DFT results

## bulk Ge (Fd-3m) containing P_Ge defects at a site fraction of 1.85% (8.1×10²⁰ cm⁻³), periodic dopants in charge state q = 0, undoped lattice parameters from r2SCAN, w/o SOC, CB edge taken as E$_{c}$(L)
LAK on r²SCAN geometries results
remark: not checked against measurements
zone-folding-corrected Fermi velocity ratio v$_{F}$(doped)/v$_{F}$(undoped band): 0.95
fraction of spectral weight remaining in the unfolded band at the Fermi surface (FS): 87 %
site-projected band weight on P (Fermi surface): 8.0 %
fraction of the band on the replaced host atom prior to doping, at the Fermi surface: 1.9 %

## monoclinic β polymorph of Ga$_{2}$O$_{3}$ (C2/m) with Ga-site Lu doping (site fraction 8.33%, dopant density 3.2×10²¹/cm³), dopants: neutral and periodic, site neighbors: 6 O, lattice: undoped r2SCAN, SOC: off
r2SCAN results
remark: not checked against measurements
conduction-band velocity normalised to the undoped value, after correction for supercell folding, at the energy to which one electron per dopant would fill the band: 0.99
spectral weight retained by the unfolded CB at the energy that one electron per dopant would fill it to: 92 %
Lu contribution to the conduction band at the energy reached by filling it with one electron per dopant: 1.9 %
pre-doping CB weight on the replaced atom at E$_{F}$ for 1 e⁻ per dopant: 4.0 %

## β-Ga2O3 (C2/m) with B on 4.17% of the Ga sites (1.6×10²¹ cm⁻³), periodic array of neutral dopants, site beside 4 O, at the undoped r2SCAN lattice, site symmetry m, no spin-orbit coupling
TASK on r²SCAN geometries results
remark: not checked against measurements; another form is close in energy, and other methods may prefer it
conduction-band velocity normalised to the undoped value, after correction for supercell folding, at the energy to which one electron per dopant would fill the band: 0.98
spectral weight retained by the unfolded CB at the energy that one electron per dopant would fill it to: 93 %
B contribution to the conduction band at the energy reached by filling it with one electron per dopant: 0.5 %
pre-doping CB weight on the replaced atom at E$_{F}$ for 1 e⁻ per dopant: 2.2 %

## hexagonal ZnO (P63mc) with S substituting for 6.25% of the O atoms (2.6×10²¹ cm⁻³), without spin-orbit coupling, periodic arrangement of neutral dopant atoms, undoped bulk r2SCAN cell dimensions
TASK on r²SCAN geometries results
remark: not checked against measurements
conduction-band velocity normalised to the undoped value, after correction for supercell folding, at the energy to which one electron per dopant would fill the band: 1.01
spectral weight retained by the unfolded CB at the energy that one electron per dopant would fill it to: 92 %
S contribution to the conduction band at the energy reached by filling it with one electron per dopant: 2.7 %
pre-doping CB weight on the replaced atom at E$_{F}$ for 1 e⁻ per dopant: 3.6 %